Simulation summary

* orthorhombic (Pca2_1) HfO2(001) ferroelectric capacitor with W(110) electrodes at zero bias, 4 cation layers in the film, W (bcc, Im-3m) strained to the film's in-plane lattice, sharp-interface monodomain model, P defined with respect to cubic fluorite: r²SCAN+rVV10 (remark: not checked against measurements) lowest eigenvalue of the in-plane strain tensor of the electrode matched to the film (tension positive) -0.1 %, major principal strain imposed on the electrode to fit the film (positive in tension) 1.7 %